Q: What does DFT-r2SCAN give for Bi3HfNbO9 (P21)?
A: The electrons per atom (filled shells, Bi 6s) is 1.8, the band centre from the valence band top (filled shells, Bi 6s) is -7.88 eV, the electrons per atom (filled shells, Bi 6p) is 1.3, the band centre from the valence band top (filled shells, Bi 6p) is -3.39 eV, the electrons per atom (filled shells, Hf 5d) is 1.7 and the band centre from the valence band top (filled shells, Hf 5d) is -3.26 eV.

Task: estimate the r2SCAN+U result for Ce$_{2}$AcUO$_{8}$ (#47).
Answer: electron density of states mass 8.2 m_e, effective density of conduction states at 300 K 5.9e+20 per cm³, distance to the next conduction band of its spin 0.00 eV, hole mass 20 m_e, hole density of states mass 11 m_e and effective density of valence states at 300 K 8.8e+20 per cm³

Task: estimate the DFT-r2SCAN result for CuTeF$_{6}$ (#2).
Answer: electron density of states mass 3.4 m_e, effective density of conduction states at 300 K 1.6e+20 per cm³, distance to the next conduction band of its spin 3.05 eV, hole mass 1.3 m_e, hole density of states mass 1.7 m_e and effective density of valence states at 300 K 5.5e+19 per cm³

In experiments on SrCl2 (Fm-3m), the shear modulus is 14.41 GPa (fluorite, single crystal, 298 K, isotropic Hill average from single-crystal elastic constants, Brillouin scattering), the Poisson's ratio is 0.328 (fluorite, 300 K, Hill average from single-crystal constants, resonance), the density is 3.052 g/cm³ (fluorite, 300 K, X-ray) and the bulk modulus is 37.88 GPa (fluorite, single crystal, 300 K, adiabatic, resonance).
Task: estimate the r2SCAN+rVV10 result for cubic SrCl$_{2}$.
Answer: shear modulus 15.7 GPa, Young's modulus 41.7 GPa, Poisson ratio 0.33, density 3.14 g/cm³, hydrostatic bulk modulus 39.8 GPa and universal anisotropy index 1.3

Q: What does r2SCAN shifted to the HSE06 gap + SOC give for SrPbBr4 (P2/m)?
A: The refractive index at 589 nm (along a) is 2.01, the refractive index at 589 nm (along c) is 2.11 and the refractive index at 589 nm (along b) is 2.12.

Task: estimate the DFT-r2SCAN result for TiTaMo (Cmcm).
Answer: interband ε2 (3 eV) 17 and interband ε2 (5 eV) 16

Task: estimate the DFT-r2SCAN result for MgAu$_{2}$Ga$_{2}$ (#194) (remark: metallic, and in good metals electrons carry most of the heat).
Answer: bulk over shear modulus 10.2, longitudinal sound speed 3.24 km/s, transverse sound speed 0.95 km/s, mean sound speed 1.09 km/s, Debye temperature 120 K and minimum lattice thermal conductivity 0.39 W/(m K)

Task: estimate the DFT-r2SCAN result for Zr$_{3}$Co$_{2}$Zn$_{3}$ (#189) (remark: metallic, and in good metals electrons carry most of the heat).
Answer: bulk over shear modulus 2.91, longitudinal sound speed 4.79 km/s, transverse sound speed 2.32 km/s, mean sound speed 2.61 km/s, Debye temperature 304 K and minimum lattice thermal conductivity 0.81 W/(m K)

Task: estimate the DFT-r2SCAN result for YMg$_{2}$Cu$_{3}$ (#194).
Answer: bulk modulus 72 GPa

Task: estimate the DFT-HSE06 result for Li$_{6}$Ir$_{2}$O$_{7}$ (#2).
Answer: calculated least direct gap 1.45 eV, calculated band gap with spin-orbit coupling 1.23 eV and calculated least direct gap with spin-orbit coupling 1.25 eV

Task: estimate the r2SCAN+rVV10 result for Cs$_{2}$Tl$_{3}$InI$_{6}$ (#12).
Answer: formation energy -1.0 eV per atom

Q: What does DFT-r2SCAN give for Pd$_{2}$Hg$_{5}$ (#127)?
A: The interband ε2 (0.5 eV) is 102, the interband ε2 (0.75 eV) is 75, the interband ε2 (1 eV) is 39, the interband ε2 (1.25 eV) is 21, the interband ε2 (1.5 eV) is 14 and the interband ε2 (2 eV) is 12.

Q: What does r2SCAN+rVV10 give for C$_{20}$H$_{24}$Br$_{2}$N$_{8}$O$_{6}$S$_{2}$ (#2)?
A: The mean Bader charge (C) is 0.19 e, the mean Bader charge (H) is 0.29 e, the mean Bader charge (O) is -1.41 e, the mean Bader charge (N) is -1.12 e, the mean Bader charge (S) is 3.40 e and the mean Bader charge (Br) is -0.09 e.

Q: What does r2SCAN+U give for CuAsTeO$_{6}$ (#163)?
A: The wavelength (dip in reflectance) is 490 nm and the reflectance (dip in reflectance) is 10 %.

Task: estimate the DFT-r2SCAN result for Cu$_{3}$Au$_{2}$Zn$_{8}$ (#65).
Answer: electrons per atom (filled shells, Cu 3d) 9.8, band centre from the Fermi level (filled shells, Cu 3d) -3.43 eV, electrons per atom (filled shells, Au 5d) 9.8, band centre from the Fermi level (filled shells, Au 5d) -5.00 eV, electrons per atom (filled shells, Zn 3d) 10 and band centre from the Fermi level (filled shells, Zn 3d) -7.53 eV

Task: estimate the r2SCAN+rVV10 result for La$_{6}$AuSe$_{5}$ (#12) (remark: metallic, and in good metals electrons carry most of the heat).
Answer: bulk over shear modulus 2.13, longitudinal sound speed 4.09 km/s, transverse sound speed 2.20 km/s, mean sound speed 2.46 km/s, Debye temperature 239 K and minimum lattice thermal conductivity 0.51 W/(m K)

Q: What does DFT-r2SCAN give for Ag$_{3}$Sn$_{4}$ (#12)?
A: The colour CIELAB (L*) is 92, the colour CIELAB (a*) is 0.00, the colour CIELAB (b*) is 3 and the colour CIELAB (C*) is 3.

Task: estimate the DFT-r2SCAN result for NbVRh6 (P4/mmm).
Answer: states at the Fermi level per eV per atom of its element (Nb 4d) 0.26, states at the Fermi level per eV per atom of its element (V 3d) 0.47 and states at the Fermi level per eV per atom of its element (Rh 4d) 0.49

Q: What does r2SCAN+U give for Mg$_{2}$CdPuO$_{6}$ (#146)?
A: The volume is 12 Å³ per atom.

Q: What does DFT-r2SCAN give for Rh3Ir2Pt4 (C2/m)?
A: The interband ε2 (3 eV) is 14 and the interband ε2 (5 eV) is 4.2.

Task: estimate the DFT-r2SCAN result for CuIrS2 (P1).
Answer: volume 17 Å³ per atom

Task: estimate the r2SCAN+U result for BaNpHfO$_{6}$ (#163).
Answer: net magnetic moment 0.1 μB per atom

Task: estimate the DFT-r2SCAN result for Na$_{2}$HfSe$_{2}$S (#12).
Answer: field gradient Vzz (S) -1.64 ×10²¹ V/m², field gradient's asymmetry (S) 0.07, quadrupole coupling size (S) 2.74 MHz and highest NQR line (S) 1.37 MHz

Task: estimate the DFT-r2SCAN result for Li$_{3}$Al$_{3}$SiO$_{8}$ (#166).
Answer: mean electron effective mass 0.48 electron masses